Calculated properties

Compound	Method	Remark	Electronic dielectric constant	Static dielectric constant
a-(TiO₂)₀.₇₇₂(Ta₂O₅)₀.₀₈₇(ZrO₂)₀.₁₄₁	r2SCAN+rVV10	a learned potential made the glass	5.18	24.6
amorphous Si64Al25P11 oxide	r2SCAN+rVV10	a learned potential made the glass	2.19	4.29